Computed values

LDA gives AlBN2 in P3m1 a calculated widest gap near the Fermi level of 4.138 eV and a calculated gap between filled and empty levels of 4.138 eV.
r²SCAN predicts that a neutral Ir vacancy defect in Ca2Ir3Si in R-3m, rhombohedral (24-atom host supercell) has a mean outward shift of the defect site's first shell of neighbours of 0.010 Å and a largest shift of a host atom of 0.132 Å.
HISS gives the (100) face of Ag2InBS4 in I-4, tetragonal (5.5 Å thick film) an electron affinity of 3.71 eV.
PBEsol predicts that the (100) face of Fr2AsOF5 in I4mm, tetragonal (6.4 Å thick film) has a surface energy of 0.12 J/m2.